Simulation summary

## an O vacancy with 2 N in place of 2 O beside it near the interface of amorphous Al2O3 on amorphous InGaZnO4, 6.4 Å into the amorphous InGaZnO4 from interface 1
DFT-HSE06 results
remark: one site in one model; this method missed its lab check
A_iso(14N) of the atom with the highest spin population, q = +1: 25.8 MHz